HSE06 predicts that the point defect Ir<sub>Si</sub> in beta-silicon nitride (space group P6<sub>3</sub>/m, #176) (chemical potentials referenced to the elemental phases) (remark: a hybrid suits this metal reservoir poorly; not checked against measurements) has a defect formation energy E^f for a mid-gap Fermi level of 7.62 eV, a favored charge state for the Fermi level at the gap center of -1 e, a formation energy E<sub>f</sub> of the defect with charge +1 for a Fermi level at the top of the valence band of 6.14 eV, a formation energy E<sub>f</sub> of the defect with charge 0 for a Fermi level at the top of the valence band of 7.76 eV, a formation energy E<sub>f</sub> of the defect with charge -1 for a Fermi level at the top of the valence band of 10.51 eV and a formation energy E<sub>f</sub> of the defect with charge -3 for a Fermi level at the top of the valence band of 18.43 eV. r²SCAN+rVV10 predicts that the band of the antisymmetric deformation of CH3 bonded to O (mixed with the antisymmetric deformation of CH3 bonded to C; 2 modes per cell) at the reacting site after the step O-H* + Hf(MeCp)2Me(OMe) → O-Hf(MeCp)2(OMe)* + CH4 on α-cristobalite SiO<sub>2</sub>(101) surface with 4.9 single silanol groups per nm² (1.6 nm² surface cell) (remark: such values missed their lab check in r2SCAN+rVV10; the product may have lower forms) has a harmonic vibrational frequency of the band's lowest mode of 1483 1/cm and a highest harmonic frequency in the band of 1492 1/cm. r²SCAN+rVV10 predicts that Pt/1H-MoS<sub>2</sub> monolayer with one upper-face S monovacancy (one Pt atom, no substrate) (remark: this method missed its lab check) has a depth of the deepest binding site below the free-atom energy (positive if bound) of 5.80 eV, an energy at the penetration transition state, referenced to the free atom of -0.08 eV, an energy at the most stable site relative to bulk Pt of 0.31 eV, a formation energy of the pass-through transition state, referenced to bulk Pt of 6.03 eV, a lowest-energy-site energy with respect to an adatom on the pristine monolayer of -2.68 eV and an energy relative to an adatom on the pristine sheet at the transition state for passing through of 3.04 eV. PBEsol + Kubo-Greenwood predicts that randomly distributed Si_Mo substitutional defects in Mo (molybdenum) (space group Im-3m, #229) (3.0 defects per 100 lattice sites, static lattice, directionally averaged) (remark: not checked against measurements) has an electrical resistivity in the T → 0 limit of 19.5 μΩ cm and a residual electrical resistivity normalized by defect concentration of 6.5 μΩ cm per % of sites.